Computed values

InGaZnO₄ in a low-density amorphous state at 5.53 g/cm³, Ga atom (bonded to 4 O; to 5 O without the defect; 2.45 Å from the defect) at an O vacancy holding one H (charge -1; as H on metal; the missing O was bonded to 1 In, 2 Ga and 1 Zn; nearest metals Ga at 1.8 Å, In at 2.5 Å, Ga at 2.5 Å, Zn at 2.7 Å and Zn at 2.9 Å) by r2SCAN (remark: not checked against measurements; a learned potential made the glass; it may ionize in a larger cell; metals trap two of the electrons, and in HSE06 such forms are almost never as stable as charge +1; includes a lasting rearrangement of the glass; without the cell's charged background, about 0.2 eV higher per unit of positive charge; with the core hole its sign may differ) → initial-state gallium 1s core-electron binding energy minus its mean value in the film without defects -0.02 eV, ΔEB(Ga 1s, initial state) with respect to the same site in the defect-free cell 0.05 eV
XeF2 adsorbed on amorphous Si3N4 with 4.3 NH2 and 4.3 NH per nm², coverage 0.86 per nm², intact by r2SCAN+rVV10 (remark: one small patch, and a learned potential made the glass; the surface is metastable, as it has a lower form; at best metastable, as a reacted form is lower in r2SCAN+rVV10) → shortest nonbonded F···H distance between adsorbate F and surface H 2.22 Å, largest Xe-F bond length change, adsorbed minus free molecule 0.014 Å
amorphous In-Zn oxide (In:Zn = 5:1), O atom (bonded to 3 In; 2.99 Å from the defect) at interstitial H (charge -1; as a hydroxyl; nearest metals In at 2.5 Å, In at 2.6 Å, In at 2.6 Å, In at 2.7 Å and In at 3.0 Å) by HSE06 on r2SCAN geometries (remark: such values missed their lab check; a learned potential made the glass; it may ionize in a larger cell; metals trap two of the electrons, and in HSE06 such forms are almost never as stable as charge +1; includes a lasting rearrangement of the glass) → ¹⁷O quadrupolar coupling constant C_Q -3.83 MHz
surface reaction NH_ads + O_ads → OH_ads + N_ads on Ni(111) by harmonic transition-state theory on r2SCAN+rVV10//rev-vdW-DF2 (remark: the same calculation in rev-vdW-DF2 missed its lab check on barriers) → log10 of the forward rate constant in s⁻¹ at 200 °C, per site at unit coverages -2.2, log10 of the forward rate constant in s⁻¹ at 300 °C, per site at unit coverages 0.5, log10 of the forward rate constant in s⁻¹ at 400 °C, per site at unit coverages 2.4, log10(k_rev/s⁻¹) at 300 °C, per site at unit coverages 3.6
clean C54-TiSi₂(001) relative to a-SiO₂ with a surface coverage of 4.1 OH nm⁻², initial uptake of tetrakis(ethylmethylamido)hafnium with no inhibitor, p_precursor = 10 Pa by transition-state theory on optB88-vdW//r2SCAN+rVV10 (no better than guessing on published processes) (remark: r2SCAN+rVV10 missed its lab check on sticking probabilities; first steps on ideal surfaces, not a film's selectivity; one patch of a glass that a learned potential made; the slab has a lower form; this approach missed its lab check on selectivity; uptake on SiO2 may be too high; uptake on TiSi2(001) may be too high) → log₁₀ of the uptake selectivity ratio, TiSi₂(001) over SiO₂, at 150 °C 0.0, log₁₀ of the uptake selectivity ratio, TiSi₂(001) over SiO₂, at 250 °C 0.0, log₁₀ of the uptake selectivity ratio, TiSi₂(001) over SiO₂, at 350 °C 0.0
Mo(110) bearing 5.4 terrace Cl per nm², etch step *MoCl2 + *Cl → MoCl3(g) (the Mo is an adatom, and takes Cl from the terrace), cell area 1.12 nm² by transition-state theory on rev-vdW-DF2//r2SCAN+rVV10 (remark: not checked against measurements; a structure isn't fully relaxed; the products lie above the transition state) → decimal logarithm of the rate constant for surmounting the barrier (s⁻¹) at T = 25 °C -2.3, decimal logarithm of the rate constant for surmounting the barrier (s⁻¹) at T = 250 °C 4.4, decimal logarithm of the rate constant for surmounting the barrier (s⁻¹) at T = 600 °C 7.9
fluorinated β-Ga2O3(010), with 11.6 F per nm², reaction Ga* + PMe3(g) → Ga(PMe3)* at a top Ga atom (originally bonded to 3 F and 2 O), 1.37 nm² cell by HSE06-D3(BJ)//r2SCAN+rVV10 (remark: not checked against measurements; the surface is metastable, as it has a lower form) → energy change on ligand uptake -2.54 eV
bare TiN(100), C atom (bonded to 3 H and Al) of intact adsorbed AlMe2Cl, coverage 0.86 per nm² by r2SCAN ΔSCF on r2SCAN+rVV10 geometries (remark: not checked against measurements) → C 1s XPS chemical shift vs. gas-phase Al(CH3)2Cl (its C bonded to 3 H and Al), corrected by adding the work function of the surface without the adsorbate -2.72 eV, initial-state part of the C 1s shift (relative to C bonded to 3 H and Al in gaseous AlMe2Cl, after adding the adsorbate-free surface's work function) -0.72 eV, final-state (screening) part of the C 1s shift (relative to C bonded to 3 H and Al in gaseous AlMe2Cl, after adding the adsorbate-free surface's work function) -2.00 eV
2×1-reconstructed Si(100) slab with both atoms of every dimer singly H-terminated, surface Si atom (bonded to 3 Si, and to Si of the adsorbate; level with the adsorbate-free surface's top heavy atom) beside the adsorbed product of the step Si-H* + Si(nPr)Cl3 → Si-Si(nPr)Cl2* + HCl, adsorbate coverage of 0.85 per nm² by r2SCAN on r2SCAN+rVV10 geometries (remark: the product may have lower forms) → ground-state q_Bader(Si) 0.11 e, Q_Bader of Si (final state, incl. core-hole charge) -1.48 e
Pca2₁ ZrO₂ with Y on 6.25% and Ta on 6.25% of the cation sites, Zr₂₈Y₂Ta₂O₆₄ SQS (one configuration), (001) film strained biaxially by +2%, collective polarization reversal with role reversal of polar and spacer layers by LDA (remark: not checked against measurements) → activation barrier for ferroelectric switching 23.6 meV per formula unit, E_reversed − E_initial (dopants fixed in place) -1.9 meV per formula unit, Ps along c (ΔP/2) 49.7 μC/cm2
silicon oxycarbide (amorphous, 9 at% C, 0 at% H, model formula Si₄₂C₁₀O₆₄), reaction Si-O + HCl → Si-Cl + H-O of one molecule with one Si-O bond, site selected as typical, Si–O distance 1.63 Å, first shell of 4 O for the attacked Si and 2 Si for the leaving O, Si–O–Si = 134° by PBE0-D3(BJ) on r2SCAN+rVV10 geometries (remark: the same calculation in r2SCAN+rVV10 missed its lab check on reaction energies; the glass is a bond-switching model; the attacked bond doesn't fully break) → product-state energy with the free molecule plus empty glass as the zero of energy (negative = more stable) 1.01 eV
monoclinic HfO2 (P21/c), interstitial N next to interstitial N, charge -2, on the O site with 3 Hf at 2.04 to 2.14 Å, atom: N with 1 N at 1.24 Å and 4 Hf at 2.30 to 2.43 Å, part of the defect by HSE06 ΔSCF on r2SCAN geometries (remark: such values missed their lab check) → N 1s binding energy minus that of nitrogen substituting for oxygen in charge state -1 2.77 eV
isolated Ca⁰–Hf⁰ atom pair, pair energy minus the sum of the isolated-atom energies, lowest state found by scalar-relativistic PBE0 (remark: not checked against measurements; lacks spin-orbit coupling, which matters here) → interatomic potential at 2.8 Å -0.294 eV
α-cristobalite SiO₂(101) surface with 4.9 single silanols/nm², etch step (*O)2HfF2 + H2O(g) → (*O)HfF2(OH) + *OH (H2O breaking the Hf-O back bond; once the site has reacted with 1 HF; Hf in place of the reacting Si atom; the site also has a dative bond to *OH), in-plane cell area of 1.63 nm² by r2SCAN+rVV10 → equilibrium length of the product's new Hf-O bond 1.96 Å, equilibrium length of the product's new O-H bond 0.98 Å
reaction Ni(tmeda)* → Ni* + tmeda* on Si-terminated NiSi2(111), tmeda: tetramethylethylenediamine by rev-vdW-DF2 → dTS(Ni-N), breaking bond 3.02 Å, magnitude of the imaginary vibrational wavenumber at the saddle point, slab kept rigid 51 1/cm, net adsorbate charge at the transition state from Bader analysis -0.26 e, ZPE difference between transition state and initial state -0.02 eV
the gas-phase oxidative addition RhCl(CO)2 + CH3CH2I → Rh(C2H5)ClI(CO)2 by transition-state theory with Eckart tunneling on CCSD(T)//ωB97X-D3(BJ) (remark: the same calculation in ωB97M-V missed its lab check on rates; may be far slower at low pressure; backside and radical paths weren't searched; its basis overbinds saddles with such heavy atoms, so the barrier is probably too low) → log₁₀ of the rate coefficient in cm³ molecule⁻¹ s⁻¹ at 100 °C in the high-pressure limit -15.4, log₁₀ of the rate coefficient in cm³ molecule⁻¹ s⁻¹ at 200 °C in the high-pressure limit -15.4, log₁₀ of the rate coefficient in cm³ molecule⁻¹ s⁻¹ at 300 °C in the high-pressure limit -15.3, log₁₀ of the rate coefficient in cm³ molecule⁻¹ s⁻¹ at 400 °C in the high-pressure limit -15.3
rutile cell of 8 TiO₂ formula units with 2 Ti replaced with Ba and 2 O atoms removed, lowest-energy config. found, stress = 0, SG C2, ideal rutile axes, a ≤ b by r2SCAN+rVV10 (remark: not checked against measurements; the rutile cell is probably only metastable; the rutile cell is partly reconstructed; functionals give different space groups; undoped rutile TiO2 comes out much too soft; the structure is a saddle, not a minimum; includes local shifts around the defects) → mean polar off-centring of titanium along the a axis 0.000 Å, mean Ti polar displacement ⟨ub⟩ 0.000 Å, polar displacement parallel to c averaged over titanium sites 0.100 Å, polarization estimated from nominal ionic charges 10.6 μC/cm2
hydrogen-passivated Si₀.₅Ge₀.₅(100)-2×1 surface (one H on each dimer atom), C atom (in C3H7O2; bonded to H, 2 O and C) of reacted EtCOOH (turned into C3H7O2 (with H from the slab, on Si)), adsorbate coverage of 0.82 per nm² by HSE06 ΔSCF on r2SCAN+rVV10 geometries (remark: one random arrangement of the alloy; other products may be lower) → binding energy Eb of the carbon 1s level with respect to the vacuum level of the surface without adsorbates (calibrated to one measured line) 292.50 eV
B-Nb₂O₅, Cr dopant on a Nb site (CrNb) by HSE06 → distance between Cr and its nearest neighbor O in the -2 charge state 1.91 Å, Cr off-site displacement, q = -2 0.19 Å
4H-SiC (P63mc), Au on Si's site, 4H polytype, hexagonal (h) Si site, charge -1, 2 unpaired electrons, no free-carrier scattering, 1e20 defects/cm³, averaged over directions by r2SCAN + T-matrix and Boltzmann transport (remark: this method missed its lab check on dopants that give free carriers; the defect's scattering is probably a little low; leaves out scattering by the defect's spin or reorientation; the force constants are rough; sensitive to a small gap between the defect's levels) → relative reduction in κph (300 K) 80 %, additional thermal resistivity at room temperature 9.1 m K/kW
reaction Ru(EtCp)2* → Ru(cyclo[C(CHCH3)CHCHCHCH])(EtCp)* + H* on Ru(0001) precovered with 5.0 O per nm², A = 1.59 nm² by harmonic transition-state theory on optB88-vdW//rev-vdW-DF2 (remark: the same calculation in rev-vdW-DF2 missed its lab check on clean surfaces' barriers; the barrier may be too high, as the path starts above the reactants' lowest state; any barrier to entering the layer is left out; may be too fast, as any rise to the separated fragments isn't counted) → log10 of the reactive uptake coefficient at 300 °C, excluding site blocking by the layer 0.0
bare Cu(111), reaction [C6H3N3]H* + RuO4 → [C6H3N3]ORuO2(OH)* at a full inhibitor layer of benzotriazole (bound by benzotriazole → C6H4N3* + ½ H2; 4.7 per nm²), 1.48 nm² cell by rev-vdW-DF2//r2SCAN+rVV10 (remark: not checked against measurements) → adsorbed-product state energy with respect to the isolated reactants -1.48 eV
F-modified α-Al₂O₃(0001) with 15.3 nm⁻² bridge-bonded F, after 2:1 F-for-O substitution of 2.2 O nm⁻², cell area 1.37 nm² by RPBE//r2SCAN+rVV10 (remark: a rebuilt layer, which a real surface needn't reach) → ΔV_vac relative to the unmodified surface, referenced to the bulk-like potential in the slab interior 0.58 eV
N dangling bond (backed by two Si) near the interface of Si₃N₄ on Si(001), 1.6 Å into the amorphous Si3N4 from interface 1, total charge 0, reaction: N-H + H′2 → N-H′ + HH′ by HSE06 (remark: one path at one site in one model; an end point may not be fully relaxed; not checked against measurements) → energy of the initial state with respect to a lone neutral passivated site and a free H₂ molecule 0.66 eV, final-state energy minus the summed energies of the separate neutral passivated site and gas-phase H₂ molecule 0.66 eV
2H-WSe₂ (P6₃/mmc), Sn dopant on a W site (SnW) by r2SCAN+rVV10 (remark: this charge state isn't settled) → Bader charge on Sn for defect charge state q = 0 1.33 e
amorphous In-Ga-Zn-O (In:Ga:Zn = 4:2:3), In atom (neighbours O at 2.05, 2.16, 2.16, 2.21 and 2.38 Å; nearest metal Zn at 3.19 Å; 2.38 Å from the defect) at an O vacancy (charge +2; the missing O was bonded to 3 In and 1 Ga; nearest metals In at 2.0 Å, In at 2.4 Å, In at 2.7 Å, Ga at 2.9 Å and In at 3.2 Å) by LAK ΔSCF on r2SCAN geometries (remark: not checked against measurements; a learned potential made the glass; without the cell's charged background, about 0.2 eV higher per unit of positive charge) → In 3d core-level binding energy shift relative to the In average in the defect-free film 0.48 eV
oxygen interstitial defect in a-In-Ga-O, In/Ga = 1/5, peroxide configuration when the defect charge is 0, one O coordinated by two Ga (2.00, 2.02 Å), the other by Ga (1.86 Å) and In (2.52 Å) by DD-PBE0 (remark: a learned potential made the glass; not checked against measurements, and a related check on crystals missed; a single hole may be bound too weakly; one site in one model) → effective electron–electron correlation energy U -1.15 eV
amorphous In-Al-Zn-O (In:Al:Zn = 3:1:2) by r2SCAN (remark: a learned potential made the glass; not checked against measurements) → fraction of 4-fold coordinated In atoms 3 %, fraction of 5-fold coordinated In atoms 47 %, fraction of 6-fold coordinated In atoms 48 %, fraction of 7-fold coordinated In atoms 2 %
zinc blende ZnSe, Al dopant on a Zn site (AlZn), charge +1, Td symmetry, local vibrational mode: the only one, 3-fold degenerate by r2SCAN → ω_harm 352 1/cm, ω_harm (64-site cell, 1 k-point) 352 1/cm
the gas-phase reaction HfCl4 + Si(NH2)4 → Hf(NHSi(NH2)3)Cl3 + HCl, second reactant: a molecular model of an amino group; surface modeled: silicon nitride by ωB97X-D3(BJ) (remark: the pair has a much lower bound form, so the molecule may stay on the site instead; the new group bends back onto the metal, which a surface may not allow) → reaction entropy ΔSr (298 K, 1 bar) -12.1 J/(mol K), ΔZPVE from reactants to products -8.6 kJ/mol
the gas-phase reaction HCl + cyclo[OSiH2OSiH2OSiH2] → HOSiH2OSiH2OSiH2Cl, second reactant: a molecular model of a siloxane ring of three Si; surface modeled: silica by PW6B95-D3(BJ)//ωB97X-D3(BJ) (remark: not checked against measurements; part of the path wasn't followed, so the barrier may be higher) → enthalpic barrier at 298 K from infinitely separated reactants along the singlet reaction path 78.1 kJ/mol
wurtzite Al₀.₆₇Sc₀.₃₃N with Mg on 8.33% of the cation sites and O on 8.33% of the anion sites, zero stress, one Al₂₈Sc₁₆Mg₄N₄₄O₄ special quasirandom structure (SQS), single-domain by r2SCAN+rVV10 (remark: this method missed its lab check) → d33 33.8 pm/V, d31 -11.9 pm/V, d15 -2.2 pm/V, d33,f with in-plane substrate clamping, along c 16.28 pm/V